First-principles data

According to mTASK, GeS$_2$ (germanium disulfide) (space group P4$_2$/nmc, no. 137) (under 2 GPa pressure) has a mean electron mass of 0.29 electron masses.